[PBEsol] HgNi (Pm-3m), -2.25% biaxial strain in the (001) plane, other dimensions held: calculated bandgap energy = 0.00 eV
[PBEsol] hexagonal TiTaInC (P-6m2), fixed TiVInC cell: calculated bandgap energy = 0.00 eV
[HSE06] zinc-blende ZnO, +3% [001] uniaxial strain: calculated bandgap energy = 2.17 eV; vs measured: unstrained ZnO (zinc blende, F-43m): band gap = 3.27 eV
[r2SCAN+D3(BJ)] monoclinic CdAl₂GeSbAs₃ (Cm): calculated bandgap energy = 0.98 eV